First-principles data

Crystal; Space group; Functional; Incompressibility [GPa]
Pt3NiSi4; Pm; DFT (PBEsol); 194
ordered Sc0.5Ga0.5N; P4/mmm, no. 123; MACE-MPA-0 (machine-learned potential); 192